DFT results

r²SCAN on HSE06 geometries run on Si-I, Te(Si)–Pt(Si) pair, charge +1, spin 1/2, about Cs symmetry, nucleus: Pt with 3 Si at 2.32 to 2.33 Å and 1 Te at 2.59 Å, part of the defect and with the most spin (remark: transition-metal guests' couplings missed their lab check; much of the isotropic part may be the PAW potential's error; the orbital term is left out, and may be large; in a test radical the isotropic part was over 25% off the all-electron value) finished: isotropic ¹⁹⁵Pt hyperfine coupling a = -365 MHz